[rev-vdW-DF2] MoO2Br2 adsorbed on B-precovered Mo(321) with 16.2 B atoms per nm², slab area 1.11 × 10⁻¹⁴ cm² per cell (remark: it may split as it lands; the search may have missed a lower arrangement of the layer): shortest bond from adsorbate Mo to surface B = 2.26 Å, shortest bond from adsorbate Mo to surface Mo = 2.84 Å, shortest bond from adsorbate Br to surface Mo = 2.52 Å, shortest bond from adsorbate O to surface B = 1.38 Å, shortest bond from adsorbate O to surface Mo = 2.07 Å, longest Mo-Br bond length within the adsorbate = 2.63 Å